Crystal, System, Method, Result
AlH2(Me-amd) adsorbed on Al/Cu-terminated θ-CuAl2(101), "Me-amd: N,N'-dimethylacetamidinate", rev-vdW-DF2, minimum bond length from adsorbed-species aluminum to surface copper 2.46 Å; d_min(Al_ads-Al_surf) 3.07 Å; minimum bond length from adsorbed-species nitrogen to surface aluminum 1.97 Å; minimum bond length from adsorbed-species hydrogen to surface aluminum 1.75 Å; intramolecular Al–N bond length of the adsorbed species 1.95 Å; longest C-N bond length in the adsorbate 1.47 Å
Al(CH3CH(CH2)CH3)(iPr-amd) adsorbed on Al/Cu-terminated η2-CuAl(001) (axes b < c < a), "iPr-amd: N,N'-diisopropylacetamidinate", rev-vdW-DF2, minimum bond length from adsorbed-species aluminum to surface copper 2.40 Å; d_min(Al_ads-Al_surf) 2.85 Å; minimum bond length from adsorbed-species carbon to surface aluminum 2.10 Å; minimum bond length from adsorbed-species nitrogen to surface aluminum 2.01 Å; longest Al-C bond length in the adsorbate 2.53 Å; maximum C–C bond distance in the adsorbate 1.55 Å